Computed values

formula	symmetry	case	functional	remark	E<sub>f</sub> [eV]
Pb3Zn2S5	Cm	neutral Pb vacancy (site 3 of 3), 30-atom cell, from the pure elements	r²SCAN+SOC	doubtful: it includes the strain energy of another functional's geometry	2.44
ZrTi<sub>7</sub>C<sub>4</sub>	Pm, monoclinic	neutral C vacancy (site 2 of 3), relative to the pure elements, supercell of 36 atoms	PBEsol	-	2.93
In<sub>5</sub>Al<sub>3</sub>N<sub>8</sub>	Pm, monoclinic	neutral antisite In on the Al sublattice (site 2 of 2), relative to the pure elements, supercell of 32 atoms	HSE06	-	3.43
BaRuPtO<sub>6</sub>	P312, trigonal	neutral O self-interstitial, relative to the pure elements, supercell of 27 atoms	r2SCAN	-	0.76
Ge7Si	P-4m2	neutral Ge vacancy (site 3 of 4), 32-atom cell, Si-rich	PET-OMAD-S (machine-learned potential)	-	2.16
Sr<sub>6</sub>PtBi<sub>2</sub>	P-62m, hexagonal	neutral antisite Pt on the Bi sublattice, relative to the pure elements, supercell of 27 atoms	HSE06	doubtful: it includes the strain energy of another functional's geometry	0.97
Cd<sub>5</sub>B<sub>3</sub>O<sub>9</sub>F	Cm, monoclinic	neutral Cd vacancy (next to 6 O), relative to the pure elements, supercell of 36 atoms	r2SCAN	doubtful: it includes the strain energy of another functional's geometry	5.18
Zr<sub>2</sub>Zn<sub>3</sub>	P4/mbm, tetragonal	neutral antisite Zn on the Zr sublattice, 30-atom host supercell, Zr-rich regime	vdW-DF2	doubtful: it includes the strain energy of another functional's geometry	1.20
cadmium sulfide	R3m, rhombohedral	neutral S vacancy (site 2 of 4), 32-atom host supercell, Cd-rich regime	PET-OMat-S (machine-learned potential)	-	1.37
WMo<sub>2</sub>Ru<sub>5</sub>	Fmm2, orthorhombic	neutral B interstitial defect, relative to the pure elements, supercell of 32 atoms	GAM	doubtful: it includes the strain energy of another functional's geometry	-0.01
AgSn<sub>4</sub>	C2/m, monoclinic	neutral Ag vacancy, 30-atom host supercell, Sn-rich regime	HSE06	doubtful: it includes the strain energy of another functional's geometry	1.01
TaCoSi	Pnma, orthorhombic	neutral Ta vacancy, relative to the pure elements, supercell of 24 atoms	HSE06	doubtful: it includes the strain energy of another functional's geometry	4.26
InGa<sub>2</sub>P<sub>3</sub>	R3, rhombohedral	neutral antisite In on the Ga sublattice (site 1 of 2), relative to the pure elements, supercell of 24 atoms	HSE06	-	0.59
Zn3Al2Sn3N8	P-4	neutral Al interstitial, 32-atom cell, from the pure elements	LDA	doubtful: it includes the strain energy of another functional's geometry	2.60
Hf4VC5	R-3m	neutral Hf vacancy (site 1 of 2), 30-atom cell, from the pure elements	PBEsol	-	9.62
Hf<sub>2</sub>TiTaN	P4/mmm, tetragonal	neutral antisite Hf on the Ta sublattice, relative to the pure elements, supercell of 30 atoms	HSE06	doubtful: it includes the strain energy of another functional's geometry	0.16
YScAlInN<sub>4</sub>	P2/m, monoclinic	neutral Sc vacancy, relative to the pure elements, supercell of 32 atoms	HSE06	doubtful: it includes the strain energy of another functional's geometry	9.90
Rh5Pt	P-62m	neutral Rh-on-Pt antisite, 36-atom cell, Rh-rich	PBEsol	-	0.23
Sc<sub>2</sub>Pt<sub>2</sub>Ga<sub>3</sub>Al	Cm, monoclinic	neutral antisite Sc on the Pt sublattice (next to 1 Al, 5 Ga and 3 Sc), relative to the pure elements, supercell of 32 atoms	BEEF-vdW	doubtful: it includes the strain energy of another functional's geometry	3.35
Sc2InN3	Pmmm	neutral In vacancy, 24-atom cell, from the pure elements	HSE06	doubtful: it includes the strain energy of another functional's geometry	5.77
HfZr<sub>5</sub>N<sub>3</sub>	Cmmm, orthorhombic	neutral Zr vacancy (site 3 of 4), relative to the pure elements, supercell of 36 atoms	r2SCAN	-	4.09
Ti<sub>5</sub>Pd<sub>3</sub>	P4/mmm, tetragonal	neutral antisite Pd on the Ti sublattice (site 2 of 3), 32-atom host supercell, Ti-rich regime	r²SCAN+SOC	-	1.48
Pd2OCl2	I41/amd	neutral Pd vacancy, 30-atom cell, from the pure elements	rev-vdW-DF2	doubtful: it includes the strain energy of another functional's geometry	1.72
iron platinum	Pmma, orthorhombic	neutral Pt vacancy, 32-atom host supercell, Fe-rich regime	SevenNet-0 (machine-learned potential)	-	1.16